crystal; case; method; segregation energy (from the interior of GaAs) [eV]; segregation energy (from the interior of Al0.5Ga0.5As) [eV]; partition energy (inside Al0.5Ga0.5As less inside GaAs) [eV]
Al0.5Ga0.5As/GaAs(001) heterostructure with an interfacial As atom replaced by C; impurity sheet density 1.56×10¹⁴ cm⁻²; r²SCAN; -0.22; -0.07; -0.15